At the r2SCAN+rVV10 level, Si2H6 adsorbed on bare AlN(10-10) (coverage 1.08 per nm², reacted: split into Si2H4 (on N) and 2 × H (on Al), 2 Si-H bonds opened) (remark: not checked against measurements; other products may be lower) shows an E$_{ads}$ for reactive adsorption from the gas phase (negative if exothermic) of -4.42 eV.
According to ωB97M-V/C-PCM//B3LYP-D4 with no outer waters and a literature proton hydration energy, the solution-phase equilibrium [VO$_{2}$(C$_{2}$H$_{4}$O$_{2}$)(H$_{2}$O)$_{3}$]⁺ ⇄ [VO(C$_{2}$H$_{3}$O$_{2}$)(OH)$_{2}$(H$_{2}$O)] + H⁺ + H$_{2}$O (solvent: water) (ligand, in any protonation state: acetate) (remark: the same calculation in ωB97M-V/SMD missed its lab check) has an acid ionization constant (pK_a) at 25 °C of -10.8.
At the r²SCAN level, TiN (Fm$\bar{3}$m) (relaxed [111] tensile loading at a fixed hydrostatic pressure of 8 GPa, with the pressurized crystal as the stress and strain reference) (remark: past the first instability in r2SCAN) shows a volume strain ε$_{V}$ in tension at ε = 20% of 11.6 %, a volume strain ε$_{V}$ in tension at ε = 22.5% of 13.4 %, a volume strain ε$_{V}$ in tension at ε = 25% of 15.2 %, a volume strain ε$_{V}$ in tension at ε = 27.5% of 17.0 %, a volume strain ε$_{V}$ in tension at ε = 30% of 19.0 % and a volume strain ε$_{V}$ in tension at ε = 32.5% of 21.0 %.
According to transition-state theory on HSE06-D3(BJ)//r2SCAN+rVV10, the reaction O-AlMe2* + H → O-AlMe(CH2)* + H2 (hydrogen abstraction by a radical; following O-H* + AlMe3 → O-AlMe2* + CH4; the grafted Al is bonded to one O and one OH of the surface) on α-cristobalite SiO$_{2}$(101) terminated by 4.9 non-geminal single silanol groups per nm² (surface supercell of 1.63 nm²) (remark: not checked against measurements) has a base-10 logarithm of the per-site rate (s⁻¹, per free site) of barrier crossing from the gas at 1 Torr and 100 °C of 2.5, a base-10 logarithm of the per-site rate (s⁻¹, per free site) of barrier crossing from the gas at 1 Torr and 200 °C of 3.1, a base-10 logarithm of the per-site rate (s⁻¹, per free site) of barrier crossing from the gas at 1 Torr and 300 °C of 3.4 and a base-10 logarithm of the per-site rate (s⁻¹, per free site) of barrier crossing from the gas at 1 Torr and 400 °C of 3.7.